First-principles data

Formula	System	Functional	Remark	Result
B-substituted wurtzite Al0.75Sc0.25N (8.33% cation-site substitution)	(0001) film at +3% biaxial strain, one quasi-random Al32Sc12B4N48 cell, uniform polarization reversal through the layered hexagonal structure	DFT (PBEsol)	-	switched charge density along c divided by two (Ps) 101.9 μC/cm2
Sc-substituted wurtzite AlN (16.7% cation-site substitution)	(0001) film at +1% biaxial strain, one quasi-random Al40Sc8N48 cell, uniform polarization reversal through the layered hexagonal structure	r2SCAN+rVV10	-	switched charge density along c divided by two (Ps) 117.8 μC/cm2; average anion displacement relative to the cations 1.076 Å; average effective charge carried by an anion during switching -3.02 e
wurtzite ZnO	(0001) film at 0% biaxial strain, uniform polarization reversal through the layered hexagonal structure	DFT-LDA	-	switched charge density along c divided by two (Ps) 88.1 μC/cm2
Ga-substituted wurtzite Al0.83Sc0.17N (16.7% cation-site substitution)	stress-free, one quasi-random Al32Sc8Ga8N48 cell, uniform polarization reversal through the layered hexagonal structure	r2SCAN+rVV10	-	switched charge density along c divided by two (Ps) 124.9 μC/cm2; average anion displacement relative to the cations 1.161 Å; average effective charge carried by an anion during switching -2.98 e
wurtzite Zn0.67Mg0.33O doped with Y (8.33% of cation sites), charge-compensated by cation vacancies (4.17% of cation sites)	stress-free, one quasi-random Zn26Mg16Y4O48 cell, uniform polarization reversal through the layered hexagonal structure	DFT-LDA	includes an atom's hop to another site	switched charge density along c divided by two (Ps) 80.4 μC/cm2
wurtzite AlN with Gd on 33.3% of the cation sites	(0001) film at +2% biaxial strain, one quasi-random Al32Gd16N48 cell, uniform polarization reversal through the layered hexagonal structure	DFT (r2SCAN)	-	switched charge density along c divided by two (Ps) 97.8 μC/cm2
wurtzite AlN with B on 8.33% of the cation sites	(0001) film at 0% biaxial strain, one quasi-random Al44B4N48 cell, uniform polarization reversal through the layered hexagonal structure	DFT (r2SCAN)	-	switched charge density along c divided by two (Ps) 138.6 μC/cm2
Sc-substituted wurtzite GaN (41.7% cation-site substitution)	(0001) film at -3% biaxial strain, one quasi-random Ga28Sc20N48 cell, uniform polarization reversal through the layered hexagonal structure	DFT (PBEsol)	-	switched charge density along c divided by two (Ps) 127.6 μC/cm2
Y-substituted wurtzite GaN (16.7% cation-site substitution)	(0001) film at -1% biaxial strain, one quasi-random Ga40Y8N48 cell, uniform polarization reversal through the layered hexagonal structure	DFT (r2SCAN)	-	switched charge density along c divided by two (Ps) 124.8 μC/cm2
B-substituted wurtzite AlN (20.8% cation-site substitution)	stress-free, one quasi-random Al38B10N48 cell, uniform polarization reversal through the layered hexagonal structure	DFT (PBEsol)	-	switched charge density along c divided by two (Ps) 144.8 μC/cm2
Y-substituted wurtzite Al0.67Sc0.33N (12.5% cation-site substitution)	stress-free, one quasi-random Al26Sc16Y6N48 cell, uniform polarization reversal through the layered hexagonal structure	DFT (PBEsol)	-	switched charge density along c divided by two (Ps) 91.4 μC/cm2
Gd-substituted wurtzite Al0.75Sc0.25N (8.33% cation-site substitution)	stress-free, one quasi-random Al32Sc12Gd4N48 cell, uniform polarization reversal through the layered hexagonal structure	DFT (r2SCAN)	-	switched charge density along c divided by two (Ps) 110.2 μC/cm2
wurtzite Al0.67Sc0.33N with B on 12.5% of the cation sites	stress-free, one quasi-random Al26Sc16B6N48 cell, uniform polarization reversal through the layered hexagonal structure	DFT (r2SCAN)	-	switched charge density along c divided by two (Ps) 101.0 μC/cm2
Ga-substituted wurtzite AlN (33.3% cation-site substitution)	stress-free, one quasi-random Al32Ga16N48 cell, uniform polarization reversal through the layered hexagonal structure	r2SCAN+rVV10	-	switched charge density along c divided by two (Ps) 135.6 μC/cm2; average anion displacement relative to the cations 1.218 Å; average effective charge carried by an anion during switching -2.97 e
Gd-substituted wurtzite AlN (33.3% cation-site substitution)	stress-free, one quasi-random Al32Gd16N48 cell, uniform polarization reversal through the layered hexagonal structure	DFT-LDA	-	switched charge density along c divided by two (Ps) 108.6 μC/cm2
Gd-substituted wurtzite GaN (8.33% cation-site substitution)	(0001) film at -2% biaxial strain, one quasi-random Ga44Gd4N48 cell, uniform polarization reversal through the layered hexagonal structure	DFT (r2SCAN)	-	switched charge density along c divided by two (Ps) 135.2 μC/cm2
B-substituted wurtzite GaN (2.08% cation-site substitution)	stress-free, one quasi-random Ga47BN48 cell, uniform polarization reversal through the layered hexagonal structure	DFT-LDA	-	switched charge density along c divided by two (Ps) 137.7 μC/cm2
B-substituted wurtzite AlN (16.7% cation-site substitution)	(0001) film at +2% biaxial strain, one quasi-random Al40B8N48 cell, uniform polarization reversal through the layered hexagonal structure	r2SCAN+rVV10	-	switched charge density along c divided by two (Ps) 134.7 μC/cm2; average anion displacement relative to the cations 1.096 Å; average effective charge carried by an anion during switching -3.01 e
polar orthorhombic (Pca21) HfO2	(111) film at 0% biaxial strain, uniform polarization reversal with the polar and spacer layers swapping roles	r2SCAN+rVV10	not checked against measurements	switched charge density along c divided by two (Ps) 53.9 μC/cm2; spontaneous polarization along the film normal 31.5 μC/cm2
wurtzite-type AlN	(0001) film at +3% biaxial strain, uniform polarization reversal through the layered hexagonal structure	DFT (r2SCAN)	-	switched charge density along c divided by two (Ps) 120.8 μC/cm2
Ga-substituted wurtzite AlN (16.7% cation-site substitution)	stress-free, one quasi-random Al40Ga8N48 cell, uniform polarization reversal through the layered hexagonal structure	r2SCAN+rVV10	-	switched charge density along c divided by two (Ps) 135.5 μC/cm2; average anion displacement relative to the cations 1.199 Å; average effective charge carried by an anion during switching -2.97 e
Gd-substituted wurtzite GaN (16.7% cation-site substitution)	(0001) film at +1% biaxial strain, one quasi-random Ga40Gd8N48 cell, uniform polarization reversal through the layered hexagonal structure	DFT-LDA	-	switched charge density along c divided by two (Ps) 118.3 μC/cm2
Y-substituted wurtzite GaN (33.3% cation-site substitution)	(0001) film at -2% biaxial strain, one quasi-random Ga32Y16N48 cell, uniform polarization reversal through the layered hexagonal structure	r2SCAN+rVV10	-	switched charge density along c divided by two (Ps) 116.9 μC/cm2; average anion displacement relative to the cations 1.294 Å; average effective charge carried by an anion during switching -2.93 e
wurtzite-type AlN substituted with zinc on 18.8% of the cation sites and compensating nitrogen vacancies on 6.25% of the nitrogen sites	stress-free, one quasi-random Al39Zn9N45 cell, uniform polarization reversal through the layered hexagonal structure	DFT-LDA	-	switched charge density along c divided by two (Ps) 118.2 μC/cm2